rhombohedral Hf4Ti3N7 [R3m], O replacing N (O_N) (site 7 of 7), 14.3% O | r2SCAN+SOC | DOS near E_F (about ±0.4 eV): 0.377 states/eV per atom